DFT results

Compound, Symmetry, Theory, Result
CrCo5Al6, Cmmm, r²SCAN, formation energy per atom -0.5 eV per atom
triclinic Tl(H2S)(SH), P-1, r²SCAN+rVV10, B/G 2.15; vl 2.03 km s⁻¹; transverse elastic wave velocity vt 1.09 km s⁻¹; average elastic wave velocity vm 1.22 km s⁻¹; Debye temperature TD 138 K; amorphous limit of the lattice thermal conductivity 0.34 W m-1 K-1
CaCuRhF6, P42nm, r²SCAN shifted to the HSE06 gap, n(E ⊥ c) at 589 nm 1.83; refractive index for 589 nm light polarised parallel to the c-axis 1.92
hexagonal Mg4Ir2AlSi, P-6m2, r²SCAN, Im ε_inter at ħω = 3 eV 11; Im ε_inter at ħω = 5 eV 8.0